Computed values

At the r²SCAN+rVV10 on r²SCAN geometries level, the recoil ejection of SiHF from the surface of HF-modified H-Si(110) (originally one H on each top Si, 0.8 HF/nm² added) (outward momentum normal to the surface imparted to the entire SiHF moiety, attached via 2 Si–Si bonds with its Si lying 1.45 Å beneath the topmost atom, 1.25 nm² simulation cell, 0 K) (remark: the same calculation in r2SCAN missed its lab check on differences between elements' cohesive energies) shows a frozen-fragment dissociation energy for loss of neutral SiHF of 4.90 eV.